monoclinic Rb2VF2Cl4 (C2/m), (110) slab, 5.6 Å film / PBEsol+SOC / largest spin moment on one atom 0.935 μB / largest orbital moment on one atom, in size 0.039 μB
orthorhombic Nb2VCr (Cmmm) / MACE-MPA-0 (machine-learned potential) / elastic constant C44 8.79 GPa / Poisson's ratio (Hill average) 0.431
monoclinic Sc4CN (C2/m), (010) slab, 6.5 Å film / MACE-MPA-0 (machine-learned potential) / surface energy 1.6 J/m²
TiTa (P4/nmm), (100) surface, 4.9 Å film / LDA / work function 3.8 eV
tetragonal ZrPdIn5 (P4/mmm) / MS-PBEl / density of states within about 0.4 eV of the Fermi level 0.451 states/eV per atom
Fe2Co (P-3m1) / HSE / calculated band gap 0.0 eV
Na2H6PtO6 (P-3), sheet, 1 layer / r2SCAN+D3(BJ) / electron affinity 1.6 eV
monoclinic TiMo2NbTe7Se (Pm) / mBEEF (remark: doubtful: it includes the strain energy of another functional's geometry) / formation energy -0.4 eV per atom
3R-InSe, Re_In defect (site 2 of 2), 1 in 14 / GW (G0W0@r2SCAN) / calculated widest gap near the Fermi level 0.819 eV / calculated gap between filled and empty levels 0.819 eV; vs experiment: undoped InSe (γ, R3m): band gap 1.25 eV (single crystal, 298 K, PL peak energy, exfoliated multilayer flake about 20 nm thick, photoluminescence)
rhombohedral LaH2Cl (R-3m), free-standing 2D crystal, 2 layers / HSE06+D3 / ionization energy 6.6 eV
rock-salt SrO / GW (G0W0@PBEsol) / calculated band gap 4.9 eV; vs experiment: band gap 5.8 eV
tetragonal TiHg2Cd (P4/mmm), V_Hg[0] defect, 32-atom cell / r²SCAN / mean outward shift of the defect site's first shell of neighbours -0.065 Å / largest shift of a host atom 0.153 Å
monoclinic Pd5Te (C2/m), (010) slab, 11.9 Å film / HSEsol / work function 4.6 eV
rhombohedral Fe3Co3Ni (R3m) / GGA-PBEsol / lattice constant a 2.467 Å / lattice constant c 42.64 Å / density 8.934 g/cm³ / mean distance to the nearest neighbour 2.457 Å / shortest distance between two atoms 2.441 Å
orthorhombic La2PdAs (Cmcm), (001) slab, 8.7 Å film / r²SCAN / mean distance to the nearest neighbour 2.905 Å / distance between the film's outermost nuclei 6.577 Å / shortest distance between two atoms 2.824 Å
TiTaSi (P4/nmm) / r²SCAN / lattice constant a 3.591 Å / lattice constant c 7.215 Å / density 9.169 g/cm³ / mean distance to the nearest neighbour 2.600 Å / shortest distance between two atoms 2.539 Å